## rhombohedral AgNbSeS [No. 166]
r2SCAN+rVV10 results
density: 6.68 g/cm³
cohesion energy: 4.71 eV atom⁻¹
Fermi-level density of states: 0.118 per eV per atom

## hexagonal Ba2CaBr6 [No. 189]
r2SCAN+rVV10 results
density: 4.78 g/cm³

## high-temperature tetragonal lanthanum copper oxide
r2SCAN+rVV10 results
density: 7.22 g/cm³
signed distance to the hull of all other phases (positive above): 17 meV atom⁻¹
cohesion energy: 6.34 eV atom⁻¹
experiment: La2CuO4 (Cmce): density 7.03 g/cm³ (single crystal, annealed in N2)

## tetragonal LaRu2Ga2 [No. 123]
r2SCAN results
density: 8.48 g/cm³
Fermi-level density of states: 0.71 per eV per atom